* Li6Cu8Al15 (P-3m1): DFT-r2SCAN width of the hyperbolic range of photon energy 0.00 eV, chroma C* 4, lightness L* 84, redness a* 0.00, yellowness b* -4, least plasma energy over polarisations 4.66 eV
* Li2Cd2In (R-3m): DFT-r2SCAN width of the hyperbolic range of photon energy 0.00 eV, chroma C* 2, lightness L* 88, redness a* -1, yellowness b* 1, least plasma energy over polarisations 6.76 eV
* SrPd2Si2 (I4/mmm): DFT-r2SCAN width of the hyperbolic range of photon energy 0.00 eV, chroma C* 20, lightness L* 80, redness a* 2, yellowness b* 20, least plasma energy over polarisations 5.29 eV
* CsAu3 (R-3): DFT-r2SCAN width of the hyperbolic range of photon energy 0.59 eV, chroma C* 6, lightness L* 70, redness a* -1, yellowness b* 5, least plasma energy over polarisations 1.13 eV
* LiCa2Al3 (R-3m): DFT-r2SCAN width of the hyperbolic range of photon energy 0.00 eV, chroma C* 5, lightness L* 81, redness a* 5, yellowness b* 2, least plasma energy over polarisations 3.53 eV
* Nb5N7 (Immm): DFT-r2SCAN width of the hyperbolic range of photon energy 0.27 eV, chroma C* 13, lightness L* 61, redness a* 1, yellowness b* -13, least plasma energy over polarisations 1.28 eV
* CaPtP (P63/mmc): r2SCAN+rVV10 width of the hyperbolic range of photon energy 0.90 eV, chroma C* 15, lightness L* 81, redness a* -2, yellowness b* 15, least plasma energy over polarisations 1.92 eV
* Ba3SrPtHg3 (R-3m): r2SCAN+rVV10 width of the hyperbolic range of photon energy 0.00 eV, chroma C* 4, lightness L* 73, redness a* -1, yellowness b* -4, least plasma energy over polarisations 4.49 eV
* Li6Pt7Al16 (Fm-3m): DFT-r2SCAN width of the hyperbolic range of photon energy 0.00 eV, chroma C* 7, lightness L* 68, redness a* -6, yellowness b* 5, least plasma energy over polarisations 3.84 eV
* argentic oxide (AgO) (P6_222): DFT-r2SCAN width of the hyperbolic range of photon energy 0.00 eV, chroma C* 14, lightness L* 63, redness a* 10, yellowness b* -10, least plasma energy over polarisations 3.25 eV
* LiAuIn4 (I422): DFT-r2SCAN width of the hyperbolic range of photon energy 0.00 eV, chroma C* 1, lightness L* 94, redness a* -1, yellowness b* 1, least plasma energy over polarisations 7.48 eV
* Ca2PtIn (Fm-3m): DFT-r2SCAN width of the hyperbolic range of photon energy 0.00 eV, chroma C* 19, lightness L* 76, redness a* 9, yellowness b* 16, least plasma energy over polarisations 6.90 eV
* Li4Sr3Mg13P4 (P4/nmm): DFT-r2SCAN width of the hyperbolic range of photon energy 0.02 eV, chroma C* 19, lightness L* 87, redness a* -2, yellowness b* 19, least plasma energy over polarisations 0.00 eV
* NaIr2B2 (Fddd): DFT-r2SCAN width of the hyperbolic range of photon energy 0.25 eV, chroma C* 1, lightness L* 72, redness a* 0.00, yellowness b* -1, least plasma energy over polarisations 2.31 eV
* 1T-TiTe2 (P-3m1): DFT-r2SCAN width of the hyperbolic range of photon energy 0.09 eV, chroma C* 4, lightness L* 64, redness a* -2, yellowness b* -4, least plasma energy over polarisations 0.78 eV
* Na2Li3Hg2Bi5 (I4mm): r2SCAN+rVV10 width of the hyperbolic range of photon energy 0.36 eV, redness a* 1, least plasma energy over polarisations 1.54 eV, plasmonic quality −ε1/ε2 at 633 nm 2.21, reflectance at 633 nm 70 %, transmittance of daylight through a film 10 nm thick 50 %
* YRe2SiC (Cmcm): DFT-r2SCAN width of the hyperbolic range of photon energy 0.00 eV, chroma C* 11, lightness L* 79, redness a* -3, yellowness b* 10, least plasma energy over polarisations 2.31 eV
* MgHfRh2 (Fm-3m): DFT-r2SCAN width of the hyperbolic range of photon energy 0.00 eV, chroma C* 21, lightness L* 69, redness a* 20, yellowness b* -4, least plasma energy over polarisations 3.16 eV
* cubic nickel diphosphide: DFT-r2SCAN width of the hyperbolic range of photon energy 0.00 eV, chroma C* 2, lightness L* 80, redness a* -1, yellowness b* -1, share of sunlight that a flat surface absorbs 45 %
* ZrCu2Zn (Fm-3m): r2SCAN+rVV10 width of the hyperbolic range of photon energy 0.00 eV, chroma C* 12, lightness L* 70, redness a* 12, yellowness b* 1, least plasma energy over polarisations 4.50 eV
* LiBiSb2 (P-3m1): DFT-r2SCAN width of the hyperbolic range of photon energy 0.00 eV, chroma C* 1, lightness L* 98, redness a* 0.00, yellowness b* 1, least plasma energy over polarisations 9.26 eV
* ThBi4Te (P4/nmm): DFT-r2SCAN width of the hyperbolic range of photon energy 1.47 eV, chroma C* 4, lightness L* 83, redness a* 0.00, yellowness b* 4, least plasma energy over polarisations 0.78 eV
* ThCoIn5 (P4/mmm): DFT-r2SCAN width of the hyperbolic range of photon energy 0.00 eV, chroma C* 4, lightness L* 84, redness a* -3, yellowness b* 2, least plasma energy over polarisations 2.46 eV
* TlY2Te6 (I4/mmm): DFT-r2SCAN width of the hyperbolic range of photon energy 1.73 eV, chroma C* 22, lightness L* 66, redness a* 22, yellowness b* 1, least plasma energy over polarisations 0.24 eV
* BaIn2 (Imma): DFT-r2SCAN width of the hyperbolic range of photon energy 0.00 eV, chroma C* 2, lightness L* 82, redness a* 0.00, yellowness b* -2, least plasma energy over polarisations 1.79 eV
* RaPt2 (Fd-3m): DFT-r2SCAN width of the hyperbolic range of photon energy 0.00 eV, chroma C* 18, lightness L* 81, redness a* -10, yellowness b* 15, least plasma energy over polarisations 3.10 eV
* SrCdC4 (Fmmm): DFT-r2SCAN width of the hyperbolic range of photon energy 0.36 eV, chroma C* 9, lightness L* 79, redness a* -1, yellowness b* 9, least plasma energy over polarisations 1.41 eV
* Nb8C7 (P4_332): DFT-r2SCAN width of the hyperbolic range of photon energy 0.00 eV, chroma C* 8, lightness L* 80, redness a* 0.00, yellowness b* 8, least plasma energy over polarisations 3.74 eV
* Hf3AlN (Cmcm): r2SCAN+rVV10 width of the hyperbolic range of photon energy 0.00 eV, chroma C* 3, lightness L* 75, redness a* 0.00, yellowness b* 3, least plasma energy over polarisations 1.88 eV
* Ca2CuZn (Amm2): DFT-r2SCAN width of the hyperbolic range of photon energy 0.00 eV, chroma C* 4, lightness L* 86, redness a* -3, yellowness b* 3, least plasma energy over polarisations 3.66 eV
* Y2TiAl3 (R-3m): DFT-r2SCAN width of the hyperbolic range of photon energy 0.00 eV, chroma C* 3, lightness L* 78, redness a* 1, yellowness b* 3, least plasma energy over polarisations 1.50 eV
* Mo2CoB2 (Immm): DFT-r2SCAN width of the hyperbolic range of photon energy 0.00 eV, chroma C* 3, lightness L* 80, redness a* 0.00, yellowness b* 2, least plasma energy over polarisations 3.65 eV